Calculated properties

With r²SCAN, we obtain for IrO6Sr3Zn (C2/c, No. 15) an iridium electric field gradient (V_zz) of -22.1 ×10²¹ V/m² and a η_Q(Ir) of 0.54.

With r2SCAN+rVV10, we obtain for CeLiPb2Se4 (P2/m, No. 10) a lithium electric field gradient (V_zz) of 0.017 ×10²¹ V/m², a η_Q(Li) of 0.63, an absolute value of the nuclear quadrupole coupling constant of lithium of 0.016 MHz and a highest zero-field quadrupole resonance frequency of the Li nuclei of 0.009 MHz.